Calculated properties

At the hybrid DFT (HSE06) level, Ta₃C₂S in P6₃/mmc shows a calculated band gap of 0.00 eV.

According to HSE12s, AlBNP in Pmc2₁ (+3% (001) biaxial strain) has a calculated band gap of 1.09 eV.

At the TM level, gallium telluride (GaTe) in R-3m (uniaxially strained by -0.75% along [11-20]) shows a calculated band gap of 0.30 eV. Measurements on unstrained GaTe (C2/m) find a band gap of 1.66 eV (298 K).

According to hybrid DFT (HSE06), Mg₃RhGa₂ in Immm (remark: doubtful: it relaxed to a cell whose proportions differ from the given one's by over 8%) has a density of states within about 0.2 eV of the Fermi level of 0.348 states/eV per atom.